Calculated properties

Within DFT-r2SCAN, Nb2Ta2CN2 [Imm2] is found to have an EPC constant λ of 1.049 and a mean free path of electrons at 300 K of 2.745 nm.
TlSe-type In0.5Ga0.5Te was studied in DFT-HSE06, where its computed Eg equals 0.20 eV.
Within DFT (LDA), B2 RhAl [Pm-3m] is found to have a DOS near EF (about ±0.4 eV) of 0.336 states/eV per atom.
B5PAsSb3 [R3m] was studied in DFT-r2SCAN, where its ΔEf equals 0.18 eV atom⁻¹.
NiAlSb [F-43m] was studied in optPBE-vdW, where its volume per atom equals 18.1 Å³ per atom.
Within DFT-PBEsol, ordered Mg0.2Hg0.2Zn0.6Se [R3m] is found to have a volume per atom of 24.3 Å³ per atom.
ordered Ba0.5SrCa1.5SiCl2 [C2] was studied in DFT-HSE06 (remark: doubtful), where its electron band mass equals 0.45 mₑ.
Within r2SCAN+D4, ordered ZnSe0.75Te0.25 [I-42m] is found to have an electron band mass of 0.12 mₑ.
CaMgYWO6 [Cm] was studied in DFT-PBEsol, where its ΔEf equals -2.74 eV atom⁻¹.
Within SevenNet-l3i5 (machine-learned potential), Ca2PtAuN [P4/mmm] is found to have a polycrystalline shear modulus in the Voigt-Reuss-Hill approximation of 33.37 GPa, a Young's modulus E in the Hill approximation of 86.84 GPa, an elastic constant C11 of 98.19 GPa, an elastic constant C12 of 26.86 GPa, an elastic constant C13 of 52.45 GPa and an elastic constant C33 of 289.8 GPa.
ordered Sc0.5In0.25Al0.25N [P2/m] (+2.4% uniaxial strain along [100]) was studied in PET-OMAD-S (machine-learned potential), where its ΔE vs. the undeformed cell equals 5.419 meV atom⁻¹ and its uniaxial tensile stress (negative in compression) equals 6.524 GPa.
BaPb3O4 [I4mm] was studied in DFT-PBEsol (remark: doubtful: it relaxed to a cell whose proportions differ from the given one's by over 8%), where its electron band mass equals 0.58 mₑ.
Within DFT-r2SCAN, Au2In3Ag [P-4m2] is found to have an electron-phonon resistivity at 300 K of 10.9 uOhm cm.
Within DFT-r2SCAN, ordered BaHf0.5Zr0.5O3 [P4/mmm] is found to have a min. optical phonon freq. at Γ (imag. as negative) of 85.62 cm⁻¹, a direction-averaged lattice contribution to the thermal conductivity at 300 K of 6.827 W m-1 K-1, a κL (⊥ c, 300 K) of 6.668 W m-1 K-1, a c-axis κ_lat at 300 K of 7.145 W m-1 K-1 and a lattice thermal conductivity (κxx + κyy + κzz)/3 at 300 K with one isotope per element of 6.867 W m-1 K-1.
Within DFT-r2SCAN, NaCdGaTe3 [Cm] is found to have a reciprocal of the direction-averaged inverse hole effective mass of 0.914 mₑ.
Sr3BiBr3 [Pm-3m] was studied in DFT-HSE06, where its volume per atom equals 39.0 Å³ per atom.